PBEsol ΔSCF on r2SCAN+rVV10 geometries predicts that an Al atom (in C2H6AlO3; bonded to 2 C, and to 2 O of the surface) of the adsorbed product of the step O-AlMe2* + O3 → O-AlMe(CH2-OOOH)* (earlier: AlMe3 monomer binds at O-H and loses Me as CH4) on α-cristobalite SiO2(101) with 4.9 single silanols per nm² (coverage 0.61 per nm²) (remark: not checked against measurements; the product may have lower forms) has a core-level Al 2p3/2 binding-energy shift (relative to Al bonded to 3 C in gaseous AlMe3) of 0.01 eV.

HSE06 predicts that one F atom replacing one O atom in a-InGaZnO₄ cooled at a rate of 270 K ps⁻¹ (O site originally coordinated by two Zn at 1.87 and 1.98 Å and two In at 2.08 and 2.22 Å) (remark: a learned potential made the glass; not checked against measurements; one site in one model; includes a lasting rearrangement of the glass) has a transition level below conduction band (+1/-1) of -0.67 eV.

r2SCAN+rVV10 gives the reaction O-H* + HfCp(NMe2)3 → O-Hf(C5H5)(NMe2)2* + HNMe2 (HfCp(NMe2)3 = (cyclopentadienyl)tris(dimethylamido)hafnium) at a full inhibitor layer of butanoic acid (bound by nPrCOOH + OH* → C4H7O2* + H2O; 5.0 per nm²), less one molecule per cell, on a-HfO₂ with a surface OH coverage of 6.7 per nm² (supercell area of 1.19 nm²) (remark: not checked against measurements; a surface atom is drawn up, over an unknown barrier; an unconfirmed saddle; one patch of a glass that a learned potential made) a transition-state energy (relative to the separated reactants) of 0.91 eV, an activation barrier (from the adsorbed state) of 1.88 eV and a shift of the transition-state energy by the inhibitor (inhibited less uninhibited surface, each at its best site) of 2.64 eV.

ωB97M-V with measured sublimation enthalpies gives the reaction Ru(acac)2(CO)2(g) + 8 O2(g) → Ru(s) + 10 CO2(g) + 2 CO(g) + 7 H2(g) (acac: acetylacetonate) (remark: this method missed its lab check) a reaction enthalpy at 298 K of -30.92 eV.